DFT results

| formula | space group | system | functional | remark | result | observed |
|---|---|---|---|---|---|---|
| YSc2N3 | P-3m1, no. 164 | Ti-for-Sc substitution (Ti(Sc)), on 1 of 8 sublattice sites | LDA | - | lattice constant a 3.208 Å; lattice constant c 7.873 Å; mean distance from the doped site to its 6 nearest neighbours 2.166 Å; change in volume per atom -1.906 % | - |
| romarchite (SnO) | - | - | MACE-MPA-0 (machine-learned potential) | doubtful: it includes the strain energy of another functional's geometry | formation energy -1.40 eV/atom | formation enthalpy -286.2 kJ/mol (298 K) |
| alpha-Ti | P63/mmc, no. 194 | neutral O interstitial (O(i)), 36-atom supercell, referenced to the pure elements | LDA | doubtful: it includes the strain energy of another functional's geometry | formation energy -6.65 eV | - |
| Ga2TeSe | R3m, no. 160 | atomically thin sheet, thickness of 3 layers | PBE+D3(BJ) | doubtful | ionization energy 4.45 eV | - |
| SrPbHfTiO6 | I-4 | - | SevenNet-l3i5 (machine-learned potential) | - | highest zone-centre vibration of the computed cell 783.7 cm⁻¹ | - |
| rutile NiF2 | P42/mnm, no. 136 | Li-for-Ni substitution (Li(Ni)), on 1 of 8 sublattice sites | BLYP | not the ground state | net spin moment of the cell 14.98 μB; largest spin moment on one atom 1.793 μB | - |
| HfO2 | Pca21, no. 29 | neutral O vacancy (V(O)) (4-fold site), Hf-rich limit, 24-atom supercell | optB88-vdW | doubtful: it includes the strain energy of another functional's geometry | formation energy 0.83 eV | - |
| β-Sn | - | (100) facet, thickness t = 14.8 Å | PET-OMat-S (machine-learned potential) | - | surface energy 0.37 J/m2 | Sn (I41/amd): mean surface energy 0.685 J/m² (solid-vapour, at the melting point) |
| cubic BAs | - | neutral As vacancy (V(As)), 54-atom host supercell | PBEsol | doubtful | net spin moment of the cell 0.110 μB; largest spin moment on one atom 0.004 μB | - |
| Ba2SnTiO6 | P4/mmm | - | PBE | doubtful: it includes the strain energy of another functional's geometry | formation energy -2.61 eV/atom | - |
| CdP4 | P21/c, no. 14 | (010) facet, thickness t = 7.7 Å | PBEsol | doubtful: the cells may differ in a second way, such as a distortion that only some of them made, so their differences needn't come from the stated change | surface energy 0.84 J/m2 | - |
| Ge3SiO8 | P2/m, no. 10 | neutral Si on the Ge site (Si(Ge)) (site 1 of 2), 48-atom supercell, referenced to the pure elements | PET-OMat-S+D3(BJ) (machine-learned potential) | - | formation energy -2.87 eV | - |
| Al4TeSeS2 | - | atomically thin sheet | r²SCAN | - | formation energy -0.80 eV/atom | - |
| Mg2CdZn3O6 | P3m1 | neutral Zn-on-Cd antisite, 48-atom cell | r²SCAN | - | calculated widest gap near the Fermi level 2.082 eV; calculated gap between filled and empty levels 2.082 eV | - |
| PdCoSi4 | P4/mmm, no. 123 | Fe-for-Pd substitution (Fe(Pd)), on 1 of 4 sublattice sites | PET-OMat-S (machine-learned potential) | - | substitution energy -0.11 eV | - |
| hexagonal CdSe | - | (10-10) facet, thickness t = 7.6 Å | r²SCAN | doubtful: it includes the strain energy of another functional's geometry | surface energy 0.31 J/m2 | - |